Calculated properties

MS2 gives monoclinic ordered Cs₂PbSn₀.₅Ge₀.₅I₆ (Pm) (remark: doubtful: it includes the strain energy of another functional's geometry) an energy of mixing from Cs2PbSnI6 and Cs2PbGeI6 in the Pmc21 structure of 0.540 meV/atom.